Calculated properties

Crystal	Symmetry	System	Functional	K<sub>0</sub> [GPa]	experiment
B2 CoGa	Pm-3m	at 6 GPa	DFT (r2SCAN)	229	-
TiCuAl	Imma	-	DFT (PBEsol)	135	-
YAuO<sub>2</sub>	R-3m	-	DFT (PBEsol)	126	-
BePbSn2Te4	P2/m	-	DFT (PBEsol)	48	-
Sr<sub>2</sub>Ta<sub>2</sub>O<sub>7</sub>	C2/m	-	DFT (PBEsol)	89	-
rock-salt SnTe	-	-	DFT (PBEsol)	49	bulk modulus 43.5 GPa (cubic, 300 K)
CsAlC2S5O	P1	-	SevenNet-0 (machine-learned potential)	22	-
CsRbMg<sub>2</sub>As<sub>2</sub>	P4mm	-	DFT (PBEsol)	22	-